First-principles data

pristine Cu(111), surface Cu atom (bonded to 9 Cu, and to C of the adsorbate; level with the adsorbate-free surface's top heavy atom) beside intact adsorbed HCHO, θ = 1.14 nm⁻² by PBEsol ΔSCF on r2SCAN+rVV10 geometries → Cu 2p3/2 binding energy (referenced to the Fermi level, calibrated to one measured line) 932.96 eV, Cu 2p3/2 CLS relative to the substrate component 0.15 eV